Computed values

## Hg₂Cd₂BeTe₅ (space group P1)
DFT (r2SCAN) results
electron band mass: 0.08 m₀

## TiSi₃C₄ (space group Amm2), -1% biaxial strain in the (001) plane
DFT (PBEsol) results
mean atomic volume: 10.9 Å³/atom

## ZrSc₃As₂ (space group P4̄m2)
HSEsol+SOC results
electronic density of states near the Fermi level (within about 0.2 eV): 0.523 states/eV per atom

## CsRb2BiF6 (space group R3), +1% biaxial strain in the (0001) plane, other dimensions held
DFT (PBEsol) results
remark: without LO-TO splitting
highest optical phonon frequency at Γ: 411 cm⁻¹